DFT results

Task: estimate the DFT-PBE result for trigonal Mg3CdZn2O6 [P3m1, trigonal] (-1% uniaxial strain along [11-20]).
Answer: volume per atom 13.0 A^3/atom

Task: estimate the DFT-PBEsol result for trigonal Mg4GeSiO8 [P3m1, trigonal].
Answer: m_e* 0.41 m0